First-principles data

| crystal | case | method | remark | harmonic wavenumber [cm-1] |
|---|---|---|---|---|
| SiO₂ (amorphous, surface OH: 4.1 nm⁻²) | band of the Si-O stretch of OH bonded to Si (mixed with the motion of the slab's own bonds; the lower in wavenumber of 2 such; one mode per cell) at the reacting site before the step O-H* + O-MoOCl3* → (O)2MoOCl2* + HCl (earlier: MoOCl4 binds at O-H and loses Cl as HCl), 1.5 nm² surface cell | PBEsol | such values missed their lab check in r2SCAN+rVV10; one small patch, and a learned potential made the glass | 911 |